Simulation summary

## orthorhombic NiAl in No. 65, substitutional Pd impurity at the Ni site, 25% Pd-doped, under -2% (110) epitaxial strain
DFT (PBEsol) results
DOS within ~0.4 eV of EF: 0.394 states/eV per atom

## trigonal Hf3CN2 in No. 164, +0.8% biaxial strain in the (0001) plane ({111} of the parent cubic lattice)
DFT (PBE) results
DOS within ~0.4 eV of EF: 0.280 states/eV per atom

## NaCl-type YSb, substitutional Sr impurity at the Y site, site fraction 1/16
rSCAN results
DOS within ~0.4 eV of EF: 0.137 states/eV per atom

## Co2HfSi2 in I4/mmm, Fe substituting for Co, 10% Fe
DFT (PBE) results
DOS within ~0.4 eV of EF: 0.546 states/eV per atom

## tetragonal CuZnS2 in No. 115
DFT (PBEsol) results
DOS within ~0.4 eV of EF: 0.585 states/eV per atom

## hexagonal YSc3B8 in No. 191, substitutional C impurity at the B site (site 1 of 2), site fraction 1/16
DFT (r2SCAN) results
DOS within ~0.4 eV of EF: 0.269 states/eV per atom

## monteponite (CdO), substitutional Al impurity at the Cd site, site fraction 1/16
DFT (PBEsol) results
DOS within ~0.4 eV of EF: 0.041 states/eV per atom

## α-NiS in No. 194, substitutional Au impurity at the Ni site, 16.7% Au-doped
revTPSS results
DOS within ~0.4 eV of EF: 0.692 states/eV per atom

## monoclinic Mg17Tl6Al6 in No. 5, neutral Tl vacancy (next to 1 Al, 9 Mg and 2 Tl), simulation box of 29 atoms
DFT-LDA results
DOS within ~0.4 eV of EF: 0.374 states/eV per atom

## monoclinic TiMoSi4 in No. 13
DFT-LDA results
DOS within ~0.4 eV of EF: 0.400 states/eV per atom

## tetragonal MoRu2Co in No. 123
DFT (PBE) results
DOS within ~0.4 eV of EF: 0.911 states/eV per atom

## orthorhombic ZrN in No. 71, substitutional Hf impurity at the Zr site, 25% Hf-doped, under +3% (110) epitaxial strain
DFT (r2SCAN) results
DOS within ~0.4 eV of EF: 0.316 states/eV per atom

## tetragonal Nb2Cr2CN in No. 99, substitutional Mn impurity at the Cr site (next to 1 N), site fraction 1/8
DFT-LDA results
remark: doubtful
DOS within ~0.4 eV of EF: 0.495 states/eV per atom

## monoclinic Sn4Ge10SiC in No. 6
DFT (PBEsol) results
DOS within ~0.4 eV of EF: 0.162 states/eV per atom

## hexagonal Nb3CN2 in No. 187
rev-vdW-DF2 results
DOS within ~0.4 eV of EF: 0.385 states/eV per atom

## trigonal Cd2SnSe3 in No. 164
r2SCAN+SOC results
remark: doubtful
DOS within ~0.4 eV of EF: 0.065 states/eV per atom

## orthorhombic W3Mo5 in No. 47, substitutional Nb impurity at the W site (next to 6 Mo and 2 W), 16.7% Nb-doped
DFT (r2SCAN) results
DOS within ~0.4 eV of EF: 0.482 states/eV per atom

## orthorhombic Ti4V3MoN4 in No. 25
LDA (VWN) results
DOS within ~0.4 eV of EF: 0.689 states/eV per atom

## AlB2-type ZrB2, neutral interstitial B, simulation box of 24 atoms
DFT (r2SCAN) results
DOS within ~0.4 eV of EF: 0.149 states/eV per atom

## face-centered cubic Pt, neutral H interstitial defect, simulation box of 27 atoms
DFT (PBEsol) results
DOS within ~0.4 eV of EF: 1.440 states/eV per atom

## trigonal HfWN in No. 157, substitutional O impurity at the N site (site 2 of 2), site fraction 1/9
DFT-LDA results
DOS within ~0.4 eV of EF: 0.336 states/eV per atom

## WTiO4 in Pmma
DFT (PBEsol) results
DOS within ~0.4 eV of EF: 0.345 states/eV per atom

## rhombohedral In2NAs in No. 160
DFT (PBEsol) results
DOS within ~0.4 eV of EF: 0.186 states/eV per atom

## tetragonal Si2CGe in No. 115
r2SCAN+D3(BJ) results
DOS within ~0.4 eV of EF: 0.131 states/eV per atom